First-principles data

compound  symmetry  system  method  remark  result
association complex formed by AlH<sub>2</sub>(CH<sub>3</sub>) and BH<sub>3</sub> in the gas phase before they exchange ligands to yield AlH<sub>3</sub> and BH<sub>2</sub>CH<sub>3</sub>  -  singlet  ωB97X-D3(BJ)  -  Al–C separation for the bond that undergoes scission in the reaction 1.94 angstrom; Al-C Mayer bond order (bond broken by the reaction) 1.13; B–H separation for the bond that undergoes scission in the reaction 1.28 angstrom; B-H Mayer bond order (bond broken by the reaction) 0.54; Al–H separation for the bond created by the reaction 1.76 angstrom; bond order (Mayer) of the Al–H bond formed on going from reactants to products 0.42
beta-Ga<sub>2</sub>O<sub>3</sub>  -  vanadium atom occupying a Ga lattice site, on the Ga site with 4 O neighbours at a mean 1.84 Å, net spin 0 μB at charge +2 and 1 μB at charge +1, in a metastable form at charge +1  DD-r²SCAN  the host also self-traps holes; such values missed their lab check  PL FWHM (0 K, hole capture, initial charge +1) 0.62 eV
GaAs  -  B<sub>Ga</sub>-As<sub>Ga</sub>, charge 0, Cs symmetry, local vibrational mode: the 3rd highest of 3  HSE06 at r²SCAN's lattice  -  harmonic wavenumber for a supercell of 64 lattice sites with single-k-point sampling 501 cm-1
elementary step cyclo[C(CH<sub>3</sub>)CH<sub>2</sub>CH<sub>2</sub>CH<sub>2</sub>CH<sub>2</sub>]* → cyclo[C(CH<sub>3</sub>)CH<sub>2</sub>CH<sub>2</sub>CH<sub>2</sub>CH]* + H* on the Ir(100) surface  -  -  harmonic transition-state theory on rev-vdW-DF2  this method missed its lab check on barriers  log10 k<sub>f</sub>(200 °C) in s⁻¹ 11.0; log10 k<sub>f</sub>(300 °C) in s⁻¹ 11.3; log10 k<sub>f</sub>(400 °C) in s⁻¹ 11.6; log10(k<sub>rev</sub>/s⁻¹) at 300 °C, per site at unit coverages 4.2
Mo diffusion along the (10-12)[1-210] symmetric tilt grain boundary in hcp Ru  -  -  r2SCAN  this method missed its lab check  activation energy for diffusion along [1-210] (including any defect formation energy) 3.88 eV; activation energy for diffusion along [10-1-1] (including any defect formation energy) 4.22 eV; minimum activation energy over directions, referenced to bulk diffusion -1.38 eV; activation energy in the easiest direction minus the bulk value, plus the segregation energy -1.64 eV
reaction Ni(dmap)2* → Ni(CH3N(CH3)CH2C(CH3)O)(dmap)* + H* on Ni/Si-terminated NiSi(111) precovered with 5.2 Cl per nm²  -  1.54 nm² cell, dmap: 1-dimethylamino-2-propoxide  RPBE//rev-vdW-DF2  the layer rearranges into a higher form than its reference, and a lower one may exist; the search may have missed a lower arrangement of the layer; the reactant is unbound in this method, so this means little  transition-state energy relative to the adsorbed reactant 1.48 eV
the aqueous cleavage of the Si-O bond of Si(OH)-O at a corner of the cube Si8O12, whose other corners bear H (a cluster model of SiO2) by HF with H3O⁺  -  3 further explicit waters, etchant at 1 mol/L, its parts already together, associative path  PBE0-D3(BJ)/SMD//B3LYP-D4  this method missed its lab check  overall free-energy barrier ΔG‡ (25 °C, largest climb from the reactants or any earlier minimum) 78.2 kJ/mol; log10 of the reaction rate per bond in 1/s from the Eyring equation at 25 °C with the preassociated etchant complex at 1 M -0.9
Q³ α-cristobalite SiO<sub>2</sub>(101) surface (4.9 SiOH nm⁻²)  -  band of the wag of NH2 bonded to N (mixed with the antisymmetric Mo-Cl stretch of Cl bonded to Mo; skeletal bend at Mo bonded to three Cl, N and O; one mode per cell) at the reacting site after the step O-MoCl4* + N2H4 → O-MoCl3(NHNH2)* + HCl (earlier: MoCl5 binds at O-H and loses Cl as HCl), 1.6 nm² cell  rev-vdW-DF2  such values missed their lab check in r2SCAN+rVV10; the product may have lower forms  wave number (harmonic) 475 cm-1
reaction Mo((CH3)3CN)2(N(CH3)2)2* → Mo(CH3C(CH2)(CH3)N)((CH3)3CN)(N(CH3)2)2* + H* on Mo/Si-terminated tetragonal MoSi2(110)  -  -  harmonic transition-state theory on r²SCAN+rVV10//rev-vdW-DF2  the same calculation in rev-vdW-DF2 missed its lab check on barriers  log10 k<sub>f</sub>(200 °C) in s⁻¹ 3.7; log10 k<sub>f</sub>(300 °C) in s⁻¹ 5.2; log10 k<sub>f</sub>(400 °C) in s⁻¹ 6.3; log10(k<sub>rev</sub>/s⁻¹) at 300 °C, per site at unit coverages 3.4; log10 of the reaction probability per incident gas molecule at 300 °C 0.0
cubic Ag  Fm-3m  vacancy-mediated migration of Sc, on Ag's site, paired with a vacancy of Ag  r2SCAN  this method missed its lab check on differences between solutes  diffusion activation energy at the equilibrium vacancy concentration 1.42 eV; activation energy of diffusion at a fixed vacancy concentration 0.58 eV
perovskite-type BaZrO<sub>3</sub> in which 1 Ba are replaced by La and 1 Ba by K, per 8 formula units  -  lowest arrangement found, stress-free, space group P-4m2, pseudocubic axes a ≤ b ≤ c  PBEsol  the same calculation in r2SCAN+rVV10 missed its lab check  soft-mode frequency along the a axis 64 cm-1; soft phonon frequency for polarization along b 64 cm-1; c-axis soft-mode frequency 60 cm-1; soft-mode fraction of the ionic dielectric constant along a 0.14; b-axis soft-mode contribution normalized to the b-axis ionic dielectric constant 0.14; relative weight of the soft mode in the phonon part of the permittivity (E ∥ c) 0.20
amorphous In-Ga-Zn-O (In:Ga:Zn = 1:1:2)  -  Zn atom (bonded to 5 O; 3.22 Å from the defect) at an O vacancy holding one H (charge +1; as H on metal; the missing O was bonded to 2 Ga and 1 Zn; nearest metals Ga at 1.8 Å, Zn at 2.2 Å, Ga at 2.9 Å, Zn at 3.1 Å and Zn at 3.2 Å)  LAK on r²SCAN geometries  such values missed their lab check; a learned potential made the glass; includes a lasting rearrangement of the glass  ⁶⁷Zn C_Q -28.0 MHz
wurtzite-type ZnO(10-10), clean surface  -  ligand transfer O* + GeF4 → O-GeF3* + F*, which hands F to a top Zn atom (originally bonded to 3 O), 1.34 nm² cell  r²SCAN+rVV10  -  bond distance of the new F–Zn bond in the final state 1.97 angstrom; bond distance of the new Ge–O bond in the final state 1.87 angstrom
monoclinic HfO<sub>2</sub>  P2<sub>1</sub>/c  Li<sub>i</sub>-Ti<sub>Hf</sub>, charge -1, spin 1, about C1 symmetry, nucleus: Ti with 7 O at 2.09 to 2.38 Å and 1 Li at 2.31 Å, part of the defect and with the most spin  PBEsol on HSE06 geometries  transition-metal guests' couplings missed their lab check; the orbital term is left out, and may be large  dipolar hyperfine constant T for ⁴⁷Ti (A∥ = a<sub>iso</sub> + 2T) -3.18 MHz
initially bare Si(100), with buckled dimers (p(2×2)), after adding 13.5 F per nm²  -  one impact of a neutral 25 eV Xe atom, incident along the normal, on a line that passes 0.72 Å from F 1.0 Å above the top and 1.81 Å from Si 0.2 Å below the top, slab at 0 K  r²SCAN molecular dynamics  the total energy wasn't well conserved; one trajectory, not a mean  final kinetic energy E<sub>k</sub> of the atoms left behind after a 716 fs simulation 4.09 eV; final ΔE<sub>pot</sub> (t = 716 fs) 6.97 eV; heat carried away to the surrounding material via damping during the entire 716 fs simulation 12.44 eV
an O vacancy with added S near the interface of amorphous La2O3 on amorphous SiO2  -  0.5 Å into the amorphous La2O3 from interface 1  TASK  one site in one model; the glass itself may hold the carrier; includes a wider rearrangement of the stack; the same calculation in HSE06 missed its lab check  (+2/0) charge transition level above the VBM of amorphous La<sub>2</sub>O<sub>3</sub> 0.85 eV
the reaction Co(tmeda)Cl* + Al(C2H5)3Cl* → Co(tmeda)(C2H5)Cl* + Al(C2H5)2Cl* on Al/Co-terminated CoAl(110)  -  tmeda: tetramethylethylenediamine  rev-vdW-DF2  this method puts whole depositions too far uphill; the program warned about an electronic state  ΔE<sub>rxn</sub> (species adsorbed separately) 0.30 eV
gaseous Ga(NH2)(NHtBu)2⁺  -  doublet, cation of: amidobis(tert-butylamido)gallium  ωB97X-D3(BJ)  -  ZPE 8.227 eV
clean InP(110) surface  -  etch step *InBr + Br2(g) → *InBr-Br + Br (on 1 P), where Br is shared with In (Br2 splitting its Br-Br bond; once the site has reacted with 1 Br2), 1.47 nm² cell  HSE06-D3(BJ)//r²SCAN+rVV10  not checked against measurements; a higher saddle may lie on the way; a lower path may exist; the saddle covers only a later part of the step  activation barrier relative to the initial state 0.69 eV; saddle-point energy relative to the separated reactants -1.85 eV
bare Cu(100)  -  surface Cu atom (bonded to H and 8 Cu; level with the adsorbate-free surface's top heavy atom; one of 4 alike) beside reacted trisilylamine (split into H8NSi3 (on Cu) and H (on Cu)), coverage 0.99 per nm²  RPBE ΔSCF on r²SCAN+rVV10 geometries  its lab check passed, but had no case like this; other products may be lower  Cu 2p3/2 core-level binding energy (CLBE, Fermi-level reference, aligned to one measured peak) 932.65 eV; Cu 2p3/2 chemical shift referenced to the substrate's own Cu 2p3/2 line -0.16 eV
Ru-substituted 2H-MoS<sub>2</sub> (P63/mmc, 4.17% of Mo replaced, N_Ru = 7.7×10²⁰ cm⁻³)  -  bulk layered crystal, periodic array of neutral dopants, at the undoped r2SCAN+rVV10 lattice, site symmetry mm2, no spin-orbit coupling  r²SCAN on r²SCAN+rVV10 geometries  not checked against measurements; another form is close in energy, and other methods may prefer it; the valence band edge is ill-defined  center of gravity of the ruthenium d level in the conduction band referenced to the valence band maximum 1.14 eV; lower edge of the resonant Ru d level in the CB with respect to the VBM 0.88 eV; high-energy edge of the ruthenium d level in the conduction band, measured from the top of the valence band 1.32 eV; occupied fraction of the conduction-band ruthenium d level 0.0 %; Ru-projected weight of the Ru d resonance in the conduction band 32 %
a-Si<sub>3</sub>N<sub>4</sub> surface model with NH<sub>2</sub> and NH terminations (areal densities of 4.3 and 4.3 nm⁻², respectively)  -  band of the Si-N stretch of NH bonded to two Si (mixed with the Si-N stretch of NH2 bonded to Si; one mode per cell) at the reacting site before the step N-H* + Hf(NMe2)4 → N-Hf(NMe2)3* + HNMe2, 1.2 nm² cell  rev-vdW-DF2  such values missed their lab check in r2SCAN+rVV10; one small patch, and a learned potential made the glass  wave number (harmonic) 877 cm-1
ferroelectric orthorhombic (Pca2_1) Hf<sub>0.5</sub>Zr<sub>0.5</sub>O<sub>2</sub>(111) sandwiched between short-circuited Pt(111) electrodes  -  6 cation planes thick, ordered alloy, fcc Pt strained to fit the film, abrupt single-domain model, polarization counted from cubic fluorite, with W in place of all the outermost cations and 1 O added for each outermost cation at its top interface  LDA on r²SCAN+rVV10 geometries  not checked against measurements; an electrode reconstructed; sensitive to spin; such voltages were far off in lab checks, mostly with the wrong sign  built-in bias from the top-minus-bottom electron barrier difference at zero electric displacement -0.27 V
the product complex of the gas-phase abstraction RuH2(PF3)4 + NH2 → RuH(PF3)4 + NH3  -  doublet  ωB97M-V//ωB97X-D3(BJ)  not checked against measurements  ΔH_298 with respect to the isolated reactants -146.3 kJ/mol
GaN(0001) with θ(OH) = 0.75 and θ(H<sub>2</sub>O) = 0.25 per top-layer Ga atom  -  reaction O-H* + InMe3 → O-InMe2* + CH4 (first ligand exchange), 1.05 nm² cell  rev-vdW-DF2//r²SCAN+rVV10  not checked against measurements; other bonds change too; the polar slab has an unscreened field  energy of adsorption before reaction, with negative values for bound states -0.72 eV; energy of the separated products relative to the separated reactants -1.87 eV; E<sub>rxn</sub> with the gaseous product still adsorbed, relative to the separated reactants -2.03 eV; energy of desorption of the gaseous product 0.16 eV
amorphous InGaZnO4 with 6.9 OH per nm²  -  band of the bend of NH bonded to C and Si (mixed with the antisymmetric deformation of CH3 bonded to C; the higher in wavenumber of 2 such; one mode per cell) at the reacting site before the step O-SiH2(NHtBu)* + H2O → O-SiH2(OH)* + tBuNH2 (earlier: SiH2(NHtBu)2 binds at O-H and loses NHtBu as tBuNH2), 1.2 nm² cell  r²SCAN+rVV10  not checked against measurements; one small patch, and a learned potential made the glass  IR intensity per cell from the dynamic dipole normal to the surface 0.1 km/mol
GeTe  R3m  polar rhombohedral structure, in tension along [10-1-1], other stresses relaxed  r2SCAN  -  volumetric strain at a tensile strain of 1% 0.8 %; volumetric strain at a tensile strain of 2.5% 2.0 %; volumetric strain at a tensile strain of 5% 4.0 %; volumetric strain at a tensile strain of 5.6% 4.5 %; volumetric strain at a tensile strain of 6.2% 5.0 %; volumetric strain at a tensile strain of 6.9% 5.5 %
alpha-Al<sub>2</sub>O<sub>3</sub>  -  Y<sub>Al</sub>-C<sub>Al</sub>, charge 0, spin 1/2, about C1 symmetry, nucleus: C with 3 O at 1.38 to 1.39 Å, part of the defect and with the most spin  PBEsol on HSE06 geometries  -  A<sub>iso</sub>(¹³C) 345 MHz; ¹³C anisotropic hyperfine parameter b (A∥ = a + 2b) 71.8 MHz; N↑ − N↓ in the atom's Voronoi cell 0.612 electrons
additional He atom in a-WSi<sub>2</sub>  -  mean over cells, without zero-point energy  r2SCAN  not checked against measurements; a most stable site has a host atom moved to another place, and a lower one may have been missed; for H in metallic glasses such barriers are mostly above the measured ones; a learned potential made the glass  E<sub>a</sub>,diff 2.58 eV
(100)-oriented molybdenum with 7.6 × 10¹⁴ sulfur atoms/cm² added to its bare surface  -  recoil ejection of MoS from the surface, kick along the outward normal to the group MoS as a whole with ligands that it shared with its neighbours, which has 9 Mo-Mo, 3 Mo-S and 4 S-Mo bonds to the surface and whose Mo lies 1.25 Å below the highest atom, 0.79 nm² cell at 0 K, one trajectory after a recoil of 10.25 eV  r²SCAN molecular dynamics  -  MoS displacement along the outward normal at t = 145.3 fs 3.54 angstrom; MoS displacement along the outward normal at t = 181.69 fs 4.03 angstrom; MoS displacement along the outward normal at t = 223.14 fs 4.53 angstrom
gaseous GeCl3(OPh)  -  name: trichloro(phenoxy)germane  binary-encounter-Bethe (BEB) theory on G0W0 levels//ωB97X-D3(BJ)  not checked against measurements  electron-impact ionisation rate coefficient for Maxwellian electrons at kT = 2 eV 6.3e-16 m³/s; electron-impact ionisation rate coefficient for Maxwellian electrons at kT = 3 eV 5.3e-15 m³/s; electron-impact ionisation rate coefficient for Maxwellian electrons at kT = 5 eV 3.5e-14 m³/s; electron-impact ionisation rate coefficient for Maxwellian electrons at kT = 10 eV 1.9e-13 m³/s
first transition state in the aqueous cleavage of the Si-O bond of Si(OH)3-OB(OH)2 (a cluster model of borosilicate glass) by H2F3⁻  -  3 further explicit waters, etchant at 1 mol/L, associative path; at this point: Si-F forms  ωB97M-V/SMD//B3LYP-D4  -  Wiberg bond index of the Si–O bond to the leaving group 0.63; IAO atomic charge at the Si centre 1.93 e; IAO partial charge of the leaving oxygen atom -0.89 e; WBI of the forming Si–F bond 0.20